formula & space group & system & functional & remark & formation energy for E$_F$ in the middle of the band gap [eV] \\
\hline
BaLa$_2$O$_5$Pt & P4/mbm, #127 & potassium on the barium site, Δμ at the growth limit of lowest defect ΔH$_f$ & r2SCAN with HSE06 band edges & further charges may be stable & -1.00 \\
magnesium orthotellurate & R3, #146 & interstitial oxygen, Δμ at the growth limit of lowest defect ΔH$_f$ & r2SCAN with HSE06 band edges & - & 3.48 \\